DFT results

HfNbCu (P4/nmm) | AM05 | near-Fermi-level density of states (DOS, window half-width ≈ 0.2 eV) 0.793 states/eV per atom
YCu (#194) | HSE06 | near-Fermi-level density of states (DOS, window half-width ≈ 0.2 eV) 0.830 states/eV per atom | average Fermi velocity 2.766 10⁵ m/s